SiO<sub>2</sub> layer on the 4H-SiC(11-20) surface, C atom (bonded to 3 Si at 1.82 to 1.84 Å; 2.8 Å from the defect's centre; 1.0 Å into the 4H-SiC from the interface) at a C vacancy (charge +1; spin moment 1 μB; 2.2 Å into the 4H-SiC from the interface) in a stack
functional: HSE06
remark: one small model of the interface; atoms move off their sites
net charge on C from ground-state IAO population analysis: -0.86 e